gaseous TePh2⁻, doublet, anion of: diphenyltellurium / ωB97X-D3(BJ) (remark: the ion is at best metastable) / centre-to-ligand Te–C distance: 2.270 Å / C–Te–C angle: 140 °